{"formula": "Sr₃Si₂N₂", "sg": "P2₁/m", "xc": "DFT (r2SCAN)", "degree of current spin polarization (negative when minority-spin dominated) [%]": 0.0, "lowest intraband plasma frequency over all polarization directions [eV]": 0.44, "ω_p (maximum over directions) [eV]": 3.74, "electron mean free path–resistivity product λρ_0 [10⁻¹⁶ Ω m²]": 49.6, "minimum ρλ over the transport axes [10⁻¹⁶ Ω m²]": 17.5, "electron velocity at the Fermi level [10⁵ m/s]": 4.98}
{"formula": "Y₄Ge₂Sb", "sg": "I4̄2d", "xc": "DFT (r2SCAN)", "degree of current spin polarization (negative when minority-spin dominated) [%]": 88, "lowest intraband plasma frequency over all polarization directions [eV]": 1.43, "ω_p (maximum over directions) [eV]": 1.50, "electron mean free path–resistivity product λρ_0 [10⁻¹⁶ Ω m²]": 49.4, "minimum ρλ over the transport axes [10⁻¹⁶ Ω m²]": 44.4, "(ρλ)_max (worst axis) [10⁻¹⁶ Ω m²]": 52.4}
{"formula": "Sc4CI4Cl", "sg": "C2/m", "xc": "r²SCAN+rVV10", "degree of current spin polarization (negative when minority-spin dominated) [%]": 0.0, "rms group velocity of electrons at the Fermi energy [10⁵ m/s]": 2.49, "lowest intraband plasma frequency over all polarization directions [eV]": 0.36, "electron mean free path–resistivity product λρ_0 [10⁻¹⁶ Ω m²]": 52.0, "minimum ρλ over the transport axes [10⁻¹⁶ Ω m²]": 22.6, "(ρλ)_max (worst axis) [10⁻¹⁶ Ω m²]": 520.3}
{"formula": "Th-In compound ThIn", "sg": "Pbcm", "xc": "DFT (r2SCAN)", "degree of current spin polarization (negative when minority-spin dominated) [%]": 0.0, "lowest intraband plasma frequency over all polarization directions [eV]": 2.03, "ω_p (maximum over directions) [eV]": 3.09, "electron mean free path–resistivity product λρ_0 [10⁻¹⁶ Ω m²]": 21.4, "minimum ρλ over the transport axes [10⁻¹⁶ Ω m²]": 14.4, "(ρλ)_max (worst axis) [10⁻¹⁶ Ω m²]": 30.3}
{"formula": "Sr₃GeN", "sg": "Cmcm", "xc": "r²SCAN+rVV10", "degree of current spin polarization (negative when minority-spin dominated) [%]": 0.0, "rms group velocity of electrons at the Fermi energy [10⁵ m/s]": 5.11, "lowest intraband plasma frequency over all polarization directions [eV]": 0.33, "electron mean free path–resistivity product λρ_0 [10⁻¹⁶ Ω m²]": 57.9, "minimum ρλ over the transport axes [10⁻¹⁶ Ω m²]": 20.7, "(ρλ)_max (worst axis) [10⁻¹⁶ Ω m²]": 637.5}
{"formula": "tetragonal MnFeAs", "sg": "P4/nmm", "xc": "DFT (r2SCAN)", "degree of current spin polarization (negative when minority-spin dominated) [%]": 0.0, "lowest intraband plasma frequency over all polarization directions [eV]": 0.15, "ω_p (maximum over directions) [eV]": 1.06, "electron mean free path–resistivity product λρ_0 [10⁻¹⁶ Ω m²]": 238.6, "minimum ρλ over the transport axes [10⁻¹⁶ Ω m²]": 161.6, "rms group velocity of electrons at the Fermi energy [10⁵ m/s]": 3.47}
{"formula": "hafnium vanadium aluminum silicide (HfVAl₅Si)", "sg": "Pmm2", "xc": "DFT-PBE", "degree of current spin polarization (negative when minority-spin dominated) [%]": 0.0}
{"formula": "Th-In compound Th₃In", "sg": "Pm3̄m", "xc": "DFT (r2SCAN)", "degree of current spin polarization (negative when minority-spin dominated) [%]": 0.0, "lowest intraband plasma frequency over all polarization directions [eV]": 4.24, "ω_p (maximum over directions) [eV]": 4.24, "electron mean free path–resistivity product λρ_0 [10⁻¹⁶ Ω m²]": 13.5, "minimum ρλ over the transport axes [10⁻¹⁶ Ω m²]": 13.5, "(ρλ)_max (worst axis) [10⁻¹⁶ Ω m²]": 13.5}